Calculated properties

Calculations on a neutral Fe-on-Ni antisite defect (FeNi) (next to 4 Co, 4 Ni and 4 Pd) in Co2FeNi4Pd (P-4m2) (32 atoms per supercell) with r2SCAN+rVV10 yield an average DOS within approximately ±0.4 eV of the Fermi level of 0.749 states/eV per atom, an electron spin polarization in an energy window around EF of -64.09 %, a net spin magnetisation per cell of 41.55 Bohr magnetons and a largest on-site spin moment of 3.191 Bohr magnetons. With hybrid DFT (HSE06), we obtain for BiPd2 (P-62m) an average DOS within approximately ±0.4 eV of the Fermi level of 0.405 states/eV per atom. With DFT-PBEsol, we obtain for a neutral Pt-on-Fe antisite defect (PtFe) in FePt2Ta (P4/mmm) (32 atoms per supercell) an average DOS within approximately ±0.4 eV of the Fermi level of 0.560 states/eV per atom, an electron spin polarization in an energy window around EF of -41.68 %, a net spin magnetisation per cell of 5.43 Bohr magnetons and a largest on-site spin moment of 1.171 Bohr magnetons. With MGGAC, we obtain for ordered Si0.5Sn0.5(110) (I2_13) (hydrogen-terminated film, 10.1 Å thick) a valence band maximum below the vacuum level of 4.83 eV. Calculations on FeHf3Pt12 (P4/mmm) with DFT (r2SCAN) yield an a of 3.984 angstrom and a cell parameter along the c axis of 15.87 angstrom. With DFT-PBEsol, we obtain for Al2GaInP2Sb2 (Cm) a maximum phonon frequency at Γ (simulation cell) of 373.3 cm^-1 and an E_mix (ref. GaAlPSb and InAlPSb, both Cm) of 21.97 meV atom⁻¹. With hybrid DFT (HSE06), we obtain for Cd3PbSe2SnTe3 (C2) a calculated band-gap energy of 0.41 eV. With DFT (r2SCAN), we obtain for a neutral Ti-on-Nb antisite defect (TiNb) (site 1 of 2) in C6Nb2Ta3Ti (P1) (24 atoms per supercell) an average DOS within approximately ±0.4 eV of the Fermi level of 0.317 states/eV per atom. Calculations on InLa2Pd2(100) (P4/mbm) (3.9 Å slab) with DFT (r2SCAN) (remark: doubtful) yield an average DOS within approximately ±0.2 eV of the Fermi level of 0.813 states/eV per atom. With hybrid DFT (HSE06), we obtain for Zn substituting for Al (9-fold site) in LaIrAl6 (P4/mmm) (1 in 24) an average DOS within approximately ±0.4 eV of the Fermi level of 0.267 states/eV per atom. Calculations on C4N3OTi8 (R-3m) with DFT (r2SCAN) yield an a of 6.047 angstrom and a cell parameter along the c axis of 14.91 angstrom. Calculations on a slab model of the (001) surface of indium monoselenide (around 9 angstroms thick, outermost indium swapped out for gallium) with DFT-PBEsol yield an electron work function of 4.43 eV. Calculations on MnTi4Zr(010) (C2/m) (8.9 Å slab) with optPBE-vdW yield an electron work function of 4.18 eV. Calculations on HfN2Ti2(100) (Immm) (7.7 Å slab) with DFT (r2SCAN) yield an average nearest-neighbour interatomic distance of 2.055 angstrom, a z_max − z_min of the slab's atomic positions of 6.126 angstrom and a smallest interatomic separation of 2.000 angstrom. Calculations on NbW2MoS8 (Pm) with rVV10 yield an average DOS within approximately ±0.4 eV of the Fermi level of 0.309 states/eV per atom, a Hill shear modulus of 35.88 GPa, an E_VRH of 89.35 GPa and a VRH Poisson's ratio of 0.245. With BEEF-vdW, we obtain for Na2ZnTiSSe3 (Cm) (remark: doubtful) an electron band mass of 0.80 m₀. Calculations on a neutral Au vacancy (VAu) (6-fold site) in Au8In3La3 (C2/m) (28-atom supercell, referenced to the pure elements) with mBEEF (remark: doubtful: it includes the strain energy of another functional's geometry) yield a formation enthalpy of 1.33 eV. With optB88-vdW, we obtain for a substitutional Ru impurity at the In site (RuIn) in AuIn2 (Fm-3m) (12.5% Ru doping) an average DOS within approximately ±0.4 eV of the Fermi level of 0.593 states/eV per atom, an electron spin polarization in an energy window around EF of -19.18 % and a largest on-site spin moment of 1.313 Bohr magnetons. With DFT-PBEsol, we obtain for a substitutional Au impurity at the Cu site (AuCu) in Co4CuZr (F-43m) (on 1 of 4 sublattice sites) an average DOS within approximately ±0.4 eV of the Fermi level of 1.232 states/eV per atom, an electron spin polarization in an energy window around EF of -58.20 %, a net spin magnetisation per cell of 17.16 Bohr magnetons and a largest on-site spin moment of 1.208 Bohr magnetons. With DFT-PBEsol, we obtain for a neutral Cu vacancy (VCu) in Cu2HgSe2SnTe2 (Fmm2) (32 atoms per supercell) an average DOS within approximately ±0.4 eV of the Fermi level of 0.321 states/eV per atom. Calculations on AsIn3P2(10-10) (P6_3mc) (7.3 Å slab) with DFT-PBEsol yield a valence band maximum below the vacuum level of 5.03 eV. With DFT (r2SCAN), we obtain for a neutral Cu self-interstitial (Cu_i) in As2CuLuZn (P3m1) (30 atoms per supercell) a maximum change in position of a host atom of 0.145 angstrom. Calculations on Br4CaLi2(110) (C2/m) (4.0 Å slab) with HISS yield a calculated band-gap energy of 5.89 eV. With sX-LDA, we obtain for a neutral Pt vacancy (VPt) in MgPdPt4Sb (P4/mmm) (28 atoms per supercell) an average DOS within approximately ±0.4 eV of the Fermi level of 0.269 states/eV per atom.